* Si(100)-(2×1):H with one H bonded to each Si of every dimer, band of the bend of SiH bonded to three Si (2 modes per cell) at the reacting site before the step Si-H* + BCl3 → Si-BCl2* + HCl, supercell cross-section 1.2 nm²: r2SCAN+rVV10 (remark: not checked against measurements; this method's intensities are noisy on Si and Ge, and weak ones by twofold or more) infrared intensity (per cell, field normal to the surface) 0.9 km/mol
* hydroxylated (-111)-oriented monoclinic ZrO2 surface with 4.5 × 10¹⁴ bridging OH/cm², band of the bend of OH bonded to two Zr (the lower in wavenumber of 2 such; one mode per cell) at the reacting site before the step O-H* + MoO2Cl2 → O-MoO2Cl* + HCl, supercell cross-section 1.3 nm²: rev-vdW-DF2 (remark: not checked against measurements) infrared intensity (per cell, field normal to the surface) 37 km/mol
* Ca + Br system (two neutral atoms in free space), μ < 0 if Br is δ−, lowest-energy electronic solution found: scalar-relativistic r2SCAN dipole moment (2 Å apart) -2.12 D, dipole moment (2.2 Å apart) -2.56 D
* Hf(OiPr)4 adsorbed on TiN(111), with a full layer of O in the places of the next N, 0.68 intact molecules per nm²: rev-vdW-DF2 (remark: an idealized termination; at best metastable, as a reacted form is lower in r2SCAN+rVV10; a bond of the surface opens) shortest bond from adsorbate O to surface Ti 1.94 Å
* a-InGaZnO (In:Ga:Zn = 3:1:2), Ga atom (bonded to 4 O at 1.81 to 1.94 Å), defect-free quenched configuration #6: r2SCAN (remark: such values missed their lab check; a learned potential made the glass) quadrupole coupling C_Q of ⁷¹Ga 17.1 MHz, field-gradient asymmetry η 0.23
* the reaction CpH* → (Cp)* + H* on Mo(321): harmonic transition-state theory on optB88-vdW//rev-vdW-DF2 (remark: the same calculation in rev-vdW-DF2 missed its lab check on barriers) log10 of the forward rate constant in s⁻¹ (200 °C) 9.9, log10 of the forward rate constant in s⁻¹ (300 °C) 10.5, log10 of the forward rate constant in s⁻¹ (400 °C) 10.9, log10 of the backward rate constant in s⁻¹ (300 °C, per site at unit coverages) -0.1, log10 of the reaction probability per collision from the gas (300 °C) 0.0
* wurtzite GaN with Ca on 33.3% of the cation sites and Nb on 16.7% of the cation sites, stress-free, one quasi-random Ga24Ca16Nb8N48 cell, single domain: r2SCAN+rVV10 (remark: not checked against measurements) elastic constant C11 135 GPa, elastic constant C12 70 GPa, elastic constant C13 64 GPa, elastic constant C33 97 GPa, elastic constant C44 43 GPa
* Si–O bond cleavage in SiF3-OSi(OH)3 (a cluster model of SiO2) by F⁻ in aqueous solution, 3 additional explicit water molecules, 1 M etchant, associative mechanism: ωB97M-V/SMD//B3LYP-D4 (remark: this method missed its lab check) Gibbs energy barrier at 25 °C (largest rise from the reactants or any minimum reached first) 42.2 kJ/mol, log10 of the Eyring rate per bond in s⁻¹ (25 °C, 1 mol/L of etchant) 5.4
* amorphous In-Ga-Zn oxide (In:Ga:Zn = 2:1:3), O atom (neighbours Ga at 1.86 Å (which has 3 O), Zn at 2.02 Å (5 O), In at 2.39 Å (6 O), In at 2.41 Å (6 O); 2.91 Å from the defect) at an O vacancy (charge +1; the missing O was bonded to 1 In, 1 Ga and 2 Zn; nearest metals Ga at 1.8 Å, Zn at 2.2 Å, Zn at 2.3 Å, In at 2.5 Å and Zn at 3.5 Å): r2SCAN (remark: not checked against measurements; a learned potential made the glass; this form is never the stable one in HSE06) isotropic ¹⁷O hyperfine coupling -36.9 MHz, principal ¹⁷O hyperfine value (smallest in size) -25.8 MHz, principal ¹⁷O hyperfine value (middle in size) -25.9 MHz, principal ¹⁷O hyperfine value (largest in size) -58.9 MHz
* a stack of α-In2Se3-type Ga2Se3 (fourfold side down), α-In2Se3-type Ga2Se3 (fourfold side up) and α-In2Se3-type Ga2Se3 (fourfold side down) (bottom to top) in AbBcA BaCcB CaAbC stacking, sites lettered from the bottom, anions in capitals: HSE06-D3(BJ) on r2SCAN+rVV10 geometries (remark: not checked against measurements) electrostatic potential step (vacuum above minus below) -1310.4 mV, out-of-plane 2D polarization (positive upward) -11.603 pC/m
* O interstitial in amorphous In-Ga-Zn-O (In:Ga:Zn = 5:1:6), at a site where it rests at charge 0 as a peroxide ion, with O bonded to In at 2.20 Å, In at 2.28 Å, In at 2.55 Å, and O bonded to In at 2.23 Å, In at 2.28 Å, Zn at 2.40 Å, Fermi level at the conduction band minimum, against ½O2: HSE06 (remark: a learned potential made the glass; not checked against measurements, and a related check on crystals missed; one site in one model) formation energy (charge 0) 0.78 eV
* 3C-SiC in F-43m, Ir on Si's site, in its lowest form at each charge: r2SCAN (remark: not checked against measurements) lowest principal value of the elastic dipole (positive if it expands the crystal) (charge 0) 7.1 eV, middle principal value of the elastic dipole (positive if it expands the crystal) (charge 0) 7.1 eV, highest principal value of the elastic dipole (positive if it expands the crystal) (charge 0) 11.3 eV
* a-InGaZnO4, reaction Ga-O + H2 → Ga-H + H-O of one molecule with one Ga-O bond, attack on Ga with 5 O ligands, at one bond of length 1.89 Å selected for a low TS, leaving O attached to 2 Ga and 1 Zn at 96° and 149° relative to the bond: r2SCAN on r2SCAN+rVV10 geometries (remark: barely checked against measurements; a learned potential made the glass; other bonds change too; probably about 0.2 eV too low, to judge by coupled cluster on molecules; the search is unsure in glasses with a metal; reducing the cations instead may be far more favourable; includes the molecule's move from another atom, where it may react more easily; the attacked bond doesn't fully break) activation barrier (from the molecule's lowest state beside the bond) 0.12 eV
* a-HfO2 with a surface OH coverage of 6.7 per nm², tetrakis(dimethylamido)hafnium adsorbed on a full inhibitor layer of hexanethiol (bound by HexSH + OH* → C6H13S* + H2O; 4.2 per nm²), less one molecule per cell,, simulation cell cross-section 1.19 nm²: transition-state theory on optB88-vdW//r2SCAN+rVV10 (remark: not checked against measurements; one patch of a glass that a learned potential made; the reference layer relaxed to a lower form; with estimated vibrations) Arrhenius activation energy of molecular desorption (250 °C) 0.99 eV, log10 of the rate constant of molecular desorption in s⁻¹ (150 °C) 7.3, log10 of the rate constant of molecular desorption in s⁻¹ (250 °C) 9.6, log10 of the rate constant of molecular desorption in s⁻¹ (350 °C) 11.1
* bare NiSi(010), in the setting Pnma, whose b is the shortest axis, F atom (bonded to Mo, and to Si of the surface; one of 2 alike) of intact adsorbed MoF6, coverage 0.89 per nm²: r2SCAN ΔSCF on r2SCAN+rVV10 geometries (remark: its lab check passed, but had no case like this; the thin slab distorts; the surface is metastable, as it has a lower form; partly dissociated, with a bond stretched by over 18%; at best metastable, as a reacted form is lower) core-level F 1s binding energy (from the Fermi level, calibrated to one measured line) 685.99 eV
* polar o-Hf0.5Zr0.5O2 with 12.5% of the cations replaced by Al and 3.12% of the O sites left vacant as compensation, cell and ions relaxed to zero stress, single Hf14Zr14Al4O62 SQS cell: r2SCAN+rVV10 (remark: not checked against measurements; the polar phase is strongly distorted; a more distorted form of the stress-free polar phase is lower) lattice constant a 5.228 Å, lattice constant b 4.997 Å, lattice constant c 5.033 Å
* AlN in P63mc, ordered alloy with Mn on 1 of 8 Al sites, wurtzite structure, neutral Al7MnN8 cell of symmetry P3m1, in tension along [0001], other stresses relaxed: r2SCAN shortest Al-N distance (among the unstrained crystal's neighbours, at the highest stress) 1.86 Å, longest Al-N distance (among the unstrained crystal's neighbours, at the highest stress) 2.29 Å, shortest Mn-N distance (among the unstrained crystal's neighbours, at the highest stress) 1.98 Å, longest Mn-N distance (among the unstrained crystal's neighbours, at the highest stress) 2.33 Å
* gaseous IrMe(CO), name: carbonyl(methyl)iridium: binary-encounter-Bethe (BEB) theory on Hartree-Fock orbitals with an ωB97M-V threshold (remark: not checked against measurements; Hartree-Fock's electronic state may differ from DFT's) total electron-impact ionization cross section at 8 eV 0.0201 Å², total electron-impact ionization cross section at 10 eV 0.423 Å², total electron-impact ionization cross section at 12 eV 1.23 Å², total electron-impact ionization cross section at 15 eV 2.67 Å², total electron-impact ionization cross section at 20 eV 5.20 Å², total electron-impact ionization cross section at 30 eV 8.85 Å²
* HF2⁻ attack on an In(OH)2(H2O)-AsH2 cluster representing InAs with In–As bond rupture in aqueous medium, 3 additional explicit water molecules, 1 M etchant, pathway in which the metal first binds the incoming group: PBE0-D3(BJ)/SMD//B3LYP-D4 (remark: this method missed its lab check; the change with temperature is unreliable; the metal has fewer neighbors than in many solids, so may react far more easily than its film; the metal may hold too few waters; ωB97M-V's barriers on metals are below measured ones) log10 of the Eyring rate per bond in s⁻¹ (80 °C, 1 mol/L of etchant) -1.8
* reaction HCOOH* → HCO* + OH* on Ru(10-15) precovered with 0.6 cymene per nm², 1.69 nm² cell, cymene: p-cymene: harmonic transition-state theory on RPBE//rev-vdW-DF2 (remark: the search may have missed a lower arrangement of the layer; any barrier to entering the layer is left out) log10 of the reaction probability per collision from the gas (300 °C, if the layer doesn't block it) -4.8
* conversion of HF and Ge(OH)3(OGeF3) to GeF4 and Ge(OH)4 in an aqueous medium, pure water as a continuum only, non-dissociated solutes at 1 mol/L: r2SCAN-D4/SMD//B3LYP-D4 (remark: checked against only a few measurements; the continuum hydrates HF too weakly) Gibbs energy of reaction at 25 °C -10.4 kJ/mol
* amorphous Al2O3 with 7.2 OH per nm², carrying the product of MoCl5 → MoCl4* + Cl* (with one of the surface's O pulled off it and onto the Mo in the product's settled form, so that the unit has no bond to the surface), reaction MoOCl4* + H2 → MoHOCl3* + HCl, simulation cell cross-section 1.11 nm²: optB88-vdW//r2SCAN+rVV10 (remark: not checked against measurements; one patch of a glass that a learned potential made; the precursor's own reaction is doubtful; the slab has a lower form) activation barrier (from the adsorbed state) 1.01 eV, transition-state energy (relative to the separated reactants) 0.93 eV, reaction energy (from the separated reactants to the adsorbed products) 0.82 eV, reaction energy (from the separated reactants to the separated products) 1.38 eV, desorption energy of the gaseous product 0.57 eV
* Be in P63/mmc, (01-12) surface, 15.8 Å slab, relaxed in the 1×1 cell, cut between atomic planes 0.44 Å apart, for the Be atom 2.18 Å below the outermost atom: r2SCAN outward displacement from the bulk site -0.05 Å, lateral displacement from the bulk site 0.07 Å, shortest Be-Be distance 2.189 Å
* a-SiO2 with a surface OH coverage of 4.1 per nm², reaction OH* + imidazole → N2C3H3* + H2O, simulation cell cross-section 1.45 nm²: r2SCAN+rVV10 (remark: not checked against measurements; one patch of a glass that a learned potential made; the reference surface relaxed to a lower form; the slab has a lower form) reaction energy (from the separated reactants to the adsorbed products) 0.42 eV, reaction energy (from the separated reactants to the separated products) 0.79 eV, reaction energy (from the separated reactants to the separated products, with the surface annealed) 0.54 eV, desorption energy of the gaseous product 0.36 eV
* aqueous conversion of [SbCl2(OH)(H2O)] (seesaw, singlet) to [SbCl2(OH)] (trigonal pyramidal, singlet), water in the balanced reaction taken as liquid: ωB97M-V/SMD//B3LYP-D4 with no outer waters (remark: not checked against measurements) standard Gibbs energy change at 25 °C -3.2 kJ/mol
* Heusler ScPd2In in Fm-3m, r2SCAN structure: r2SCAN + Boltzmann transport with a constant mean free path (remark: this method missed its lab check; the lattice has imaginary phonons at 295 K in one or more functionals) ordinary weak-field Hall coefficient at 295 K (negative if electron-like) 0.995 ×10⁻¹⁰ m³/C
* one Sn atom on a free-standing pristine WSe2 monolayer with the trigonal prismatic 1H structure, adatom at its binding site: r2SCAN+rVV10 (remark: this method missed its lab check) distance from the sheet's mid-plane 4.33 Å
* wurtzite zinc oxide in P63mc, No. 186, substitutional Au on the Zn site (Au_Zn), charge 0, spin 1/2, about Cs symmetry, nucleus: O with 3 Zn at 1.92 Å, 2.53 Å from the atom with the most spin: DD-PBE0 on HSE06 geometries isotropic ¹⁷O hyperfine coupling a -5.33 MHz, axial ¹⁷O hyperfine coupling b (A∥ = a + 2b) -3.94 MHz, quadrupole coupling eQVzz/h of ¹⁷O 1.95 MHz, net spin on the atom (in its Voronoi cell) 0.020 electrons
* gas-phase reaction WCl2(NH2)4 → WCl2(NH2)3 + NH2: PBE0-D3(BJ) (remark: not checked against measurements) bond dissociation enthalpy at 298 K 188.6 kJ/mol, reaction entropy at 298 K and 1 bar 164 J/(mol K)
* the aqueous cleavage of the Si-N bond of Si(NH2)3-NHBH2 (a cluster model of SiBN) by HF, 3 further explicit waters, etchant at 1 mol/L, associative path: r2SCAN-D4/SMD//B3LYP-D4 (remark: this method missed its lab check) Gibbs energy of the reactant complex relative to the separated reactants (25 °C) -2.8 kJ/mol, Gibbs energy of the first transition state relative to the separated reactants (Si-F forms, 25 °C) 3.9 kJ/mol, Gibbs energy of the first intermediate relative to the separated reactants (adduct, 25 °C) -49.7 kJ/mol, Gibbs energy of the second transition state relative to the separated reactants (Si-O forms and 2 H transfers, 25 °C) 9.6 kJ/mol, Gibbs energy of the second intermediate relative to the separated reactants (adduct, 25 °C) -64.7 kJ/mol, Gibbs energy of the third transition state relative to the separated reactants (Si-N breaks and 2 H transfers, 25 °C) 20.9 kJ/mol
* layered hexagonal GaN co-doped with 25 cat% Mg and 25 cat% Si, held flat, cell and ions relaxed to zero stress, single Ga24Mg12Si12N48 SQS cell: r2SCAN+rVV10 (remark: not checked against measurements) energy relative to the wurtzite phase 405.9 meV per formula unit
* bare W(110), reaction Ru(dmpd)2 → C14H21Ru* + H* (by C-H scission; Ru(dmpd)2 = bis(2,4-dimethylpentadienyl)ruthenium), 1.13 nm² cell: RPBE//r2SCAN+rVV10 (remark: not checked against measurements) reaction energy (from the separated reactants to the adsorbed products, with the surface annealed) -1.73 eV